DFT results

With GFN1-xTB (tight binding), we obtain for a 2D slab of MoS2 (+0.8% biaxial strain in its plane) a theoretical smallest direct gap of 1.321 eV.
With GW (G₀W₀@PBE), we obtain for cubic PbTiO3 [Pm-3m] a theoretical smallest direct gap of 2.839 eV.
With r²SCAN, we obtain for zinc-blende AlP [F-43m] (+3.38% shear strain between [110] and [001]) a theoretical smallest direct gap of 3.669 eV. Experiment gives unstrained AlP (zincblende, F-43m) a smallest direct gap of 3.62 eV (298 K).
Calculations on B1 KI with r²SCAN yield a lattice constant a of 7.095 Å, a density of 3.087 g/cm³ and a mean distance to the nearest neighbour of 3.547 Å. When it is measured, a = 7.05 Å (298 K) and the density is 3.13 g/cm³ (cubic, specific gravity).
Calculations on AuIn2Sn2 [C2/c] (+2.4% uniaxial strain along [001]) with GGA-PBE yield a volume of 26.2 Å³ per atom.
Calculations on Hf4CN3 [C2/m] (C2/m order with 46% unlike pairs) with GGA-PBEsol yield a formation energy of -1.79 eV per atom.
With GGA-PBE, we obtain for Ag2Hf2O5 [P4/mmm] (on the lattice of Na2Hf2O5) a mean distance to the nearest neighbour of 2.167 Å and a mean distance from the Ag site to its first shell of neighbours of 3.020 Å.
With GGA-PBE, we obtain for PbHfO2F2 [R3m] a density of 8.837 g/cm³, a mean distance to the nearest neighbour of 2.186 Å, a lattice constant a of 3.791 Å, a lattice constant c of 20.64 Å and a mean distance from the Pb site to its 8 nearest neighbours of 2.678 Å.
Calculations on CuPt-type GaInP2 (at 1 GPa) with GFN1-xTB (tight binding) yield a volume of 23.8 Å³ per atom.
Calculations on AlNbHfC [#187] (P-6m2 order with 33% unlike pairs) with RPBE (remark: doubtful: it includes the strain energy of another functional's geometry) yield an energy relative to the P-3m1 order of -19.45 meV/atom.
Calculations on InAg [#227] with r²SCAN yield a density of states within about 0.2 eV of the Fermi level of 0.361 states/eV per atom and a mean Fermi velocity of 11.56 10⁵ m/s.
With LAK, we obtain for RuTiSr2O6 [#87] (remark: doubtful: it includes the strain energy of another functional's geometry) a formation energy of -2.85 eV per atom.